Computed values

Formula; Space group; Case; Method; Conductivity effective mass of holes from the HSE06 band structure [m_0]
tungsten sulfoselenide; P-6m2; carriers: holes; a thermal average over PBEsol's bands (fitted to HSE06's); 0.640
MgHfN2; R-3m; carriers: holes; a thermal average over PBEsol's bands (fitted to HSE06's, with spin-orbit coupling); 0.770
silicon carbide; Pnnm; carriers: holes; a thermal average over PBEsol's bands (fitted to HSE06's); 1.149
AgAl2AsTe2; I-4m2; carriers: holes; a thermal average over PBEsol's bands (fitted to HSE06's, with spin-orbit coupling); 0.514